- Ta4Ga2N (Pbam), (010)-oriented surface, film thickness 14.7 Å: HSEsol+SOC work function φ 4.48 eV
- Ni2Co5CuAl8 (Amm2): GGA-PBEsol total magnetic moment per atom 0.07 Bohr magnetons per atom
- V2AgO6 (P-1), Vac_{O}^{0} (site 3 of 3), 36-atom supercell: r²SCAN total spin moment per cell 2.002 μB, highest spin magnetic moment among all atomic sites 0.377 μB
- LaBiO2Se (P21/m), (010)-oriented surface, film thickness 6.1 Å: HSE CBM depth below vacuum 1.88 eV
- WMo5Al2 (P-4m2): r2SCAN+rVV10 average DOS within approximately ±0.4 eV of the Fermi level 0.414 states/eV per atom
- Y3AlInN5 (Imm2): GGA-PBEsol (remark: doubtful: the cell and its end members may not have kept one structure) formation energy referenced to the Immm phases of Y3In2N5 and Y3Al2N5 2.573 meV/atom
- iron monosilicide (FeSi) (Pm-3m), Hf_{Fe}, 1/16 substitution: r2SCAN+rVV10 substitutional energy 3.83 eV
- Sc8SnSb5 (I-4), neutral Sn-on-Sb antisite (site 2 of 2), 28-atom cell, from the pure elements: r²SCAN energy of formation 0.66 eV
- Mo2N3 (Cm), (010)-oriented surface, film thickness 17.1 Å: HISS ionisation energy 4.27 eV
- BaZn2InSn, (100) film, about 9 Å thick (on the ordered crystal's own axes): r²SCAN (remark: doubtful) average DOS within approximately ±0.2 eV of the Fermi level 0.362 states/eV per atom
- D022 TaPd3 (I4/mmm), Re_{Pd} (site 1 of 2), 1/27 substitution: TM average DOS within approximately ±0.4 eV of the Fermi level 0.464 states/eV per atom
- CaMg2La (Fm-3m), V_{Ca}^{0}, vs. pure elements, 32 atoms/cell: r²SCAN energy of formation 1.98 eV
- C15 TiCo2 (Fd-3m), Au substituting for Co, 1 in 16: HISS average DOS within approximately ±0.4 eV of the Fermi level 0.427 states/eV per atom, spin polarisation near the Fermi level -11.53 %, highest spin magnetic moment among all atomic sites 1.859 μB
- Fe4Ir4Mn4AlGa3 (P-43m): HSE (remark: doubtful) formation energy from the elements -0.39 eV per atom
- rhombohedral aluminum fluoride, Cl_{F}, 1/24 substitution: HSE substitutional energy 4.12 eV
- Ni8SnAs2 (P-1), (001) surface, 12.0 Å film: GGA-PBEsol work function φ 4.89 eV
- TaMoIr2 (P4/mmm): r²SCAN lattice parameter a 3.961 Å, c lattice constant 3.893 Å
- Rb2CdSbH (P21/m), (010)-oriented surface, film thickness 4.7 Å: HISS+SOC ionisation energy 2.91 eV
- MoVC2, slab model of the (10-10) surface, approximately 10 Å thick, with B on the outermost C sites: HSE work function φ 4.82 eV
- Hf2Co2In, slab model of the (100) surface, thickness t ≈ 7 Å (ordered-cell indices), Ir substitution at the outermost Co sites: PBEsol+DMFT largest local d moment surviving at long times in the paramagnet 0.134 μB, instantaneous d-shell moment (maximum over sites) 1.417 μB, quasi-particle mass in units of the bare band mass 1.074
- rock-salt plutonium monoantimonide: r²SCAN average DOS within approximately ±0.4 eV of the Fermi level 1.848 states/eV per atom, spin polarisation near the Fermi level 93.82 %, highest spin magnetic moment among all atomic sites 5.108 μB; vs lab value: ordered moment = 0.63 μB (for Pu)
- NbVFe2 (P4/mmm), (110)-oriented surface, film thickness 7.9 Å: GGA-PBEsol (remark: doubtful) ⟨dNN⟩ 2.429 Å, distance between the top and bottom atomic planes of the slab 6.075 Å, closest atom–atom distance 2.314 Å
- Ga4PAs3 (Cm), Te_{As} (site 6 of 6), 1/12 substitution: PET-MAD-S 1.6+D3(BJ) (machine-learned potential) substitutional energy 0.43 eV
- Ca3ZnAl3Ge2 (P-62m), Al_{Ge}^{0}, vs. pure elements, 27 atoms/cell: optB86b-vdW (remark: doubtful: it includes the strain energy of another functional's geometry) energy of formation 1.00 eV
- B3NPAs (Cm), (010)-oriented surface, film thickness 5.9 Å: SG4 ionisation energy 5.51 eV
- Mg6SiGe3 (Amm2): PET-OMAD-S (machine-learned potential) polycrystalline transverse sound velocity 2.664 km/s, ΘD (elastic) 329.1 K
- Ti2NbMo5 (I4/mmm), Nb_{Mo}^{0} (next to 8 Mo), 32-atom supercell: HSE average DOS within approximately ±0.4 eV of the Fermi level 0.902 states/eV per atom
- pyrite-type RuS2 (Pa-3), (110) surface, 7.9 Å film: HSE06@PBE calculated minimum direct band gap 0.617 eV; vs lab value: bulk RuS2 (Pa-3): smallest direct gap = 1.85 eV
- Li2BaCaP2 (P-3m1), (11-20)-oriented surface, film thickness 11.0 Å: r²SCAN CBM depth below vacuum 2.04 eV
- CoTi2S4 (C2/m): vdW-DF average DOS within approximately ±0.2 eV of the Fermi level 0.582 states/eV per atom
- RbNa5As2 (Immm), (010)-oriented surface, film thickness 13.4 Å: TASK calculated bandgap energy 1.22 eV
- Zr2BTe (P63/mmc), (11-20) surface, 5.4 Å film: r²SCAN surface energy γ 1.83 J/m2